Computed values

Crystal  Symmetry  Theory  Result
silver antimony sulfide  R3  r2SCAN+rVV10  magnetic moment 0.00 μB per atom
aluminum vanadium molybdenum oxide (AlVMo2O6)  R32  r2SCAN+U  largest atomic moment 1.68 μB; magnetisation 0.00 T; lead of parallel spins over the best other order -256 meV per magnetic atom